Calculated properties

Within MVS, the (0001) surface of Au6GeBi2 in P-3m1 (12.3 Å film) is found to have a vacuum work function of 4.31 eV.